DFT results

crystal & symmetry & case & method & E_vac − E_CBM [eV] \\
\hline
GeSiP2 & - & sheet & PBE & 4.02 \\
In5As3Sb2 & Imm2 & (100) surface, 6.8 Å film & LDA & 4.48 \\